Simulation summary

DFT (r2SCAN) run on Pt impurity at the bcc-Mo Σ13(510)[001] STGB, area per solute atom of 0.76 nm² (remark: not checked against measurements) finished: free-surface segregation energy from a substitutional site in bulk Mo (negative if bound) (solute at its most stable site on either fracture surface) = -2.09 eV
DFT (r2SCAN) run on V at the coincidence interface of Mo(110) with O-terminated α-quartz SiO2(0001), one solute atom per 1.19 nm², matched at 17:6 surface cells, rotated by 4.7°, SiO2 strained by -0.9% and -4.3% (remark: not checked against measurements; an idealized interface, with no sites tried inside the SiO2; the partner has distorted; the conductor would break within itself first; the fracture surfaces are metastable; the bare oxygen-rich face may have a lower form) finished: free-surface segregation energy from a substitutional site in bulk Mo (negative if bound) (solute on the Mo fracture surface) = -0.07 eV